Calculated properties

## third transition state in the aqueous cleavage of the Si-Si bond of SiH(GeH3)2-SiH3 (a cluster model of SiGe) by OH⁻, 3 further explicit waters, etchant at 1 mol/L, associative path; at this point: H transfer
ωB97M-V/SMD//B3LYP-D4 results
IAO charge on the central Si atom: 0.74 e
net atomic charge of the leaving Si from IAO population analysis: -0.09 e

## third transition state in the aqueous cleavage of the Si-Ge bond of SiH2(GeH3)-GeH3 (a cluster model of SiGe) by HO2⁻ (keeping its O-O bond), 3 further explicit waters, etchant at 1 mol/L, associative path; at this point: H transfer
ωB97M-V/SMD//B3LYP-D4 results
IAO charge on the central Si atom: 0.88 e
net atomic charge of the leaving Ge from IAO population analysis: -0.09 e

## third transition state (TS3) on the pathway in which HF$_{2}$⁻ attacks Si(GeH$_{3}$)(OH)$_{2}$-GeH$_{3}$ (a cluster representing SiGe) in water and cleaves its Si–Ge bond, no further explicit waters, etchant at 1 mol/L, associative path; at this point: 2 H transfers
ωB97M-V/SMD//B3LYP-D4 results
IAO charge on the central Si atom: 1.61 e
net atomic charge of the leaving Ge from IAO population analysis: -0.19 e

## third intermediate in the aqueous cleavage of the Si-Ge bond of SiH2F-GeH3 (a cluster model of SiGe) by HF2⁻, 3 further explicit waters, etchant at 1 mol/L, associative path; at this point: with the bond broken and a new group on the center
ωB97M-V/SMD//B3LYP-D4 results
IAO charge on the central Si atom: 1.49 e
net atomic charge of the leaving Ge from IAO population analysis: -0.38 e

## second transition state in the aqueous cleavage of the Si-Ge bond of Si(GeH3)(OH)2-GeH3 (a cluster model of SiGe) by water (helped by F⁻), 3 further explicit waters, etchant at 1 mol/L, direct path with no adduct; at this point: H transfer
ωB97M-V/SMD//B3LYP-D4 results
IAO charge on the central Si atom: 1.55 e
net atomic charge of the leaving Ge from IAO population analysis: -0.16 e

## the third transition state in the aqueous cleavage of the Si-Si bond of SiH2(OH)-Si(SiH3)3 (a cluster model of silicon) by HF2⁻, 3 further explicit waters, etchant at 1 mol/L, associative path; at this point: H transfer
ωB97M-V/SMD//B3LYP-D4 results
IAO charge on the central Si atom: 1.43 e
net atomic charge of the leaving Si from IAO population analysis: -0.35 e

## second intermediate in Si–Ge bond cleavage of SiH(OH)$_{2}$-GeH$_{3}$ (SiGe cluster model) by HF in water, 3 further explicit waters, etchant at 1 mol/L, associative path; at this point: with the bond broken and a new group on the center
ωB97M-V/SMD//B3LYP-D4 results
IAO charge on the central Si atom: 1.75 e
net atomic charge of the leaving Ge from IAO population analysis: -0.29 e
Wiberg index of the Si–F bond just formed: 0.61

## third transition state in the aqueous cleavage of the Si-Si bond of Si(OH)-Si at a corner of a ten-atom cage cut from silicon and capped with H, as on a (111) face (a cluster model of silicon) by HF2⁻, 3 further explicit waters, etchant at 1 mol/L, associative path; at this point: 2 H transfers
ωB97M-V/SMD//B3LYP-D4 results
IAO charge on the central Si atom: 1.12 e
net atomic charge of the leaving Si from IAO population analysis: -0.06 e

## second intermediate in the aqueous cleavage of the Si-Si bond of Si(SiH3)F2-SiH3 (a cluster model of silicon) by HF2⁻ with NH4⁺, 3 further explicit waters, etchant at 1 mol/L, its parts already together, associative path; at this point: with the bond broken and a new group on the center
ωB97M-V/SMD//B3LYP-D4 results
IAO charge on the central Si atom: 1.66 e
net atomic charge of the leaving Si from IAO population analysis: -0.26 e

## the intermediate in the aqueous cleavage of the Si-C bond of Si(OH)3-CH2CH2SiH3 (a cluster model of SiC or SiCO) by acid hydrolysis with H3O⁺, 3 further explicit waters, etchant at 1 mol/L, dissociative path; at this point: with the bond broken and nothing in its place
ωB97M-V/SMD//B3LYP-D4 results
IAO charge on the central Si atom: 1.92 e
net atomic charge of the leaving C from IAO population analysis: -0.47 e

## INT2 structure on the aqueous-phase pathway for Si–Ge scission of SiH$_{2}$(OH)-Ge(GeH$_{3}$)$_{3}$ (a molecular model of SiGe) by the OH⁻ anion, 3 further explicit waters, etchant at 1 mol/L, associative path; at this point: with the bond broken and a new group on the center
ωB97M-V/SMD//B3LYP-D4 results
IAO charge on the central Si atom: 1.37 e
net atomic charge of the leaving Ge from IAO population analysis: -0.43 e

## intermediate in the aqueous cleavage of the Si-Si bond of Si(OH)F-Si on an edge of a ten-atom cage cut from silicon and capped with H, as on a (100) face (a cluster model of silicon) by water, 3 further explicit waters, in pure water, direct path with no adduct; at this point: with the bond broken and a new group on the center
ωB97M-V/SMD//B3LYP-D4 results
IAO charge on the central Si atom: 1.62 e
net atomic charge of the leaving Si from IAO population analysis: -0.37 e

## the second intermediate in the aqueous cleavage of the Si-Si bond of Si(OSiH3)3-SiH3 (a cluster model of silicon under its native oxide) by OH⁻, 3 further explicit waters, etchant at 1 mol/L, associative path; at this point: with the bond broken and a new group on the center
ωB97M-V/SMD//B3LYP-D4 results
IAO charge on the central Si atom: 1.92 e
net atomic charge of the leaving Si from IAO population analysis: -0.26 e

## third transition state in the aqueous cleavage of the Si-Si bond of SiH(SiH3)F-SiH3 (a cluster model of silicon) by OH⁻, 3 further explicit waters, etchant at 1 mol/L, associative path; at this point: H transfer
ωB97M-V/SMD//B3LYP-D4 results
IAO charge on the central Si atom: 1.26 e
net atomic charge of the leaving Si from IAO population analysis: -0.09 e

## third transition state in the aqueous cleavage of the Si-Si bond of SiH(OH)-SiH2 in the ring SiH(OH)(SiH2)4 (a cluster model of amorphous silicon) by F⁻, 3 further explicit waters, etchant at 1 mol/L, associative path; at this point: H transfer
ωB97M-V/SMD//B3LYP-D4 results
IAO charge on the central Si atom: 1.27 e
net atomic charge of the leaving Si from IAO population analysis: -0.15 e

## second intermediate in the aqueous cleavage of the Si-Si bond of SiH(NH2)2-SiH3 (a cluster model of silicon-rich nitride) by OH⁻, 3 further explicit waters, etchant at 1 mol/L, associative path; at this point: with the bond broken and a new group on the center
ωB97M-V/SMD//B3LYP-D4 results
IAO charge on the central Si atom: 1.57 e
net atomic charge of the leaving Si from IAO population analysis: -0.28 e
Wiberg index of the Si–O bond just formed: 0.79

## intermediate in the aqueous cleavage of the Si-Si bond of Si(OH)-Si under the dimer of a nine-atom cage cut from Si(100) and capped with H (a cluster model of silicon) by water, 3 further explicit waters, in pure water, direct path with no adduct; at this point: with the bond broken and a new group on the center
ωB97M-V/SMD//B3LYP-D4 results
IAO charge on the central Si atom: 1.08 e
net atomic charge of the leaving Si from IAO population analysis: -0.32 e

## third transition state in the aqueous cleavage of the Si-H bond of Si(GeH3)2(SiH3)-H (a cluster model of SiGe) by OH⁻, 3 further explicit waters, etchant at 1 mol/L, associative path; at this point: H transfer
ωB97M-V/SMD//B3LYP-D4 results
IAO charge on the central Si atom: 0.60 e
net atomic charge of the leaving H from IAO population analysis: -0.45 e

## third transition state in the aqueous cleavage of the Si-Ge bond of Si(GeH3)(OH)2-GeH3 (a cluster model of SiGe) by HO2⁻ (keeping its O-O bond), 3 further explicit waters, etchant at 1 mol/L, associative path; at this point: H transfer
ωB97M-V/SMD//B3LYP-D4 results
IAO charge on the central Si atom: 1.52 e
net atomic charge of the leaving Ge from IAO population analysis: -0.10 e

## fourth transition state in the aqueous cleavage of the Si-Ge bond of SiH(OH)2-GeH3 (a cluster model of SiGe) by water, 3 further explicit waters, in pure water, associative path; at this point: H transfer
ωB97M-V/SMD//B3LYP-D4 results
IAO charge on the central Si atom: 1.70 e
net atomic charge of the leaving Ge from IAO population analysis: -0.17 e

## second intermediate in the aqueous cleavage of the Si-Si bond of SiH(OH)-Si on an edge of a ten-atom cage cut from silicon and capped with H, as on a (100) face (a cluster model of silicon) by F⁻, 3 further explicit waters, etchant at 1 mol/L, associative path; at this point: with the bond broken and a new group on the center
ωB97M-V/SMD//B3LYP-D4 results
IAO charge on the central Si atom: 1.29 e
net atomic charge of the leaving Si from IAO population analysis: -0.38 e
Wiberg index of the Si–F bond just formed: 0.60

## second transition state in the aqueous cleavage of the Si-Si bond of SiH3-SiH3 (a cluster model of silicon) by water (helped by H3PO4), 3 further explicit waters, etchant at 1 mol/L, direct path with no adduct; at this point: 3 H transfers
ωB97M-V/SMD//B3LYP-D4 results
IAO charge on the central Si atom: 1.02 e
net atomic charge of the leaving Si from IAO population analysis: -0.21 e

## second intermediate in the aqueous cleavage of the Si-Si bond of SiH2(OH)-SiH2SiH3 (a cluster model of silicon) by F⁻, 3 further explicit waters, etchant at 1 mol/L, associative path; at this point: with the bond broken and a new group on the center
ωB97M-V/SMD//B3LYP-D4 results
IAO charge on the central Si atom: 1.44 e
net atomic charge of the leaving Si from IAO population analysis: -0.37 e
Wiberg index of the Si–F bond just formed: 0.60

## the third intermediate in the aqueous cleavage of the Si-Ge bond of SiH(GeH3)F-GeH3 (a cluster model of SiGe) by HF2⁻, 3 further explicit waters, etchant at 1 mol/L, associative path; at this point: with the bond broken and a new group on the center
ωB97M-V/SMD//B3LYP-D4 results
IAO charge on the central Si atom: 1.39 e
net atomic charge of the leaving Ge from IAO population analysis: -0.38 e

## fourth transition state in the aqueous cleavage of the Si-Sn bond of Si(OH)3-SnH3 (a cluster model of SiGeSn) by water, 3 further explicit waters, in pure water, associative path; at this point: Si-O breaks and H transfer
ωB97M-V/SMD//B3LYP-D4 results
IAO charge on the central Si atom: 1.92 e
net atomic charge of the leaving Sn from IAO population analysis: -0.04 e

## third transition state in the aqueous cleavage of the Si-Si bond of SiH2(OH)-SiF3 (a cluster model of silicon) by OH⁻, 3 further explicit waters, etchant at 1 mol/L, associative path; at this point: 2 Si-O bonds form and H transfer
ωB97M-V/SMD//B3LYP-D4 results
IAO charge on the central Si atom: 1.35 e
net atomic charge of the leaving Si from IAO population analysis: 1.41 e
Si-O Wiberg bond order (forming bond): 0.46

## third transition state in the aqueous cleavage of the Si-Ge bond of Si(GeH3)(OH)2-GeH3 (a cluster model of SiGe) by two HF, 3 further explicit waters, etchant at 1 mol/L, its parts already together, associative path; at this point: 2 H transfers
ωB97M-V/SMD//B3LYP-D4 results
IAO charge on the central Si atom: 1.58 e
net atomic charge of the leaving Ge from IAO population analysis: -0.15 e

## third transition state in the aqueous cleavage of the Si-Si bond of Si(OH)F-Si on an edge of a ten-atom cage cut from silicon and capped with H, as on a (100) face (a cluster model of silicon) by HF, 3 further explicit waters, etchant at 1 mol/L, associative path; at this point: 2 H transfers
ωB97M-V/SMD//B3LYP-D4 results
IAO charge on the central Si atom: 1.65 e
net atomic charge of the leaving Si from IAO population analysis: -0.26 e

## fourth transition state in the aqueous cleavage of the Si-Si bond of SiH2(SiH3)-SiH3 (a cluster model of silicon) by water (helped by ethylenediamine), 3 further explicit waters, etchant at 1 mol/L, associative path; at this point: H transfer
ωB97M-V/SMD//B3LYP-D4 results
IAO charge on the central Si atom: 0.87 e
net atomic charge of the leaving Si from IAO population analysis: -0.02 e

## second transition state in the aqueous cleavage of the Si-Si bond of SiH2-Si on an edge of a ten-atom cage cut from silicon and capped with H, as on a (100) face (a cluster model of silicon) by water, 3 further explicit waters, in pure water, direct path with no adduct; at this point: 2 H transfers
ωB97M-V/SMD//B3LYP-D4 results
IAO charge on the central Si atom: 0.88 e
net atomic charge of the leaving Si from IAO population analysis: -0.20 e

## third transition state in the aqueous cleavage of the Si-Si bond of Si(SiH3)2(OH)-SiH3 (a cluster model of silicon) by F⁻, 6 further explicit waters, etchant at 1 mol/L, associative path; at this point: H transfer
ωB97M-V/SMD//B3LYP-D4 results
IAO charge on the central Si atom: 1.10 e
net atomic charge of the leaving Si from IAO population analysis: -0.09 e

## third intermediate in the aqueous cleavage of the Si-Si bond of SiH-Si at a corner of a ten-atom cage cut from silicon and capped with H, as on a (111) face (a cluster model of silicon) by F⁻, 3 further explicit waters, etchant at 1 mol/L, associative path; at this point: with the bond broken and a new group on the center
ωB97M-V/SMD//B3LYP-D4 results
IAO charge on the central Si atom: 0.75 e
net atomic charge of the leaving Si from IAO population analysis: -0.31 e